DFT results

Within DFT (LDA), Pd5AuSb (P4/mmm) is found to have an electronic DOS in a window of about ±0.2 eV centered on the Fermi energy of 0.522 states/eV per atom.
ScAlSi₂ (P3̄m1, trigonal) was studied in N12, where its ΔHf equals -0.48 eV per atom.
AuSn4 (I41/a) was studied in DFT (LDA), where its electronic DOS in a window of about ±0.2 eV centered on the Fermi energy equals 0.507 states/eV per atom.
PbMg₅Se₆ (C2/m, monoclinic) was studied in DFT (PBEsol), where its cell volume per atom equals 21.7 Å3/atom.
Within r2SCAN+D3(BJ), C₄Cl₄S₃ (P1̄, triclinic) (3 GPa) is found to have a directional harmonic mean hole mass ⟨1/mh*⟩⁻¹ of 3.190 m₀.
Sc₂GeAt₂ (R3̄m, rhombohedral) (-1% biaxial strain parallel to (0001)) was studied in r2SCAN+D3(BJ), where its unit cell dimension a equals 4.011 Å, its lattice parameter c equals 31.52 Å, its density equals 6.607 g/cm³, its average nearest-neighbor distance ⟨dNN⟩ equals 2.864 Å, its min. Ge–1NN distance equals 2.726 Å and its longest Ge–neighbour distance in the first coordination sphere equals 2.726 Å.
Within PET-OMat-S (machine-learned potential), MnPd₁₁ (Immm, orthorhombic) (remark: not the ground state; without LO-TO splitting) is found to have a highest-frequency Γ mode without LO–TO splitting of 205 cm⁻¹.
Within MACE-MPA-0 (machine-learned potential), CrAu₂ (I4/mmm, tetragonal) (under uniaxial strain of +2.4% in the [001] direction) is found to have a cell volume per atom of 17.3 Å3/atom.
CrNi3 (Pmmm) (+1.5% biaxial strain in the (001) plane) was studied in DFT (LDA), where its magnetic moment equals 0.00 μB/atom.
C₃H₉In (P4₂/n, tetragonal) (1.5 GPa) was studied in rVV10, where its lowest ω_opt(Γ) (< 0 if imaginary) equals -98.66 cm⁻¹.
FeRh2Ga3 (P4/mmm) was studied in DFT (r2SCAN) (remark: without LO-TO splitting), where its highest-frequency Γ mode without LO–TO splitting equals 273 cm⁻¹.
Within DFT (r2SCAN), SnSi₅C₆ (P4̄m2, tetragonal) is found to have a unit cell dimension a of 3.154 Å, a lattice parameter c of 13.47 Å, a density of 4.104 g/cm³ and an average nearest-neighbor distance ⟨dNN⟩ of 1.917 Å.
Within DFT (LDA), YAg2Ga2 (I4/mmm) is found to have an electronic DOS in a window of about ±0.2 eV centered on the Fermi energy of 0.455 states/eV per atom.
Ti3VRu2Si4 (Amm2) (+1.5% uniaxial strain along [010]) was studied in MACE-MPA-0 (machine-learned potential) (remark: doubtful: it relaxed to a cell whose proportions differ from the given one's by over 8%), where its E_strain equals 2.331 meV per atom and its uniaxial stress (tension positive) equals 3.459 GPa.
Within DFT (PBEsol), chalcopyrite copper aluminum selenide (under uniaxial strain of +0.5% in the [001] direction) is found to have a directional harmonic mean hole mass ⟨1/mh*⟩⁻¹ of 0.321 m₀, an E_strain of 0.077 meV per atom and a uniaxial stress (tension positive) of 0.254 GPa.
Sc₂Mn₂Ga₂C (C2/m, monoclinic) (20 GPa) was studied in r2SCAN-L, where its cell volume per atom equals 12.9 Å3/atom.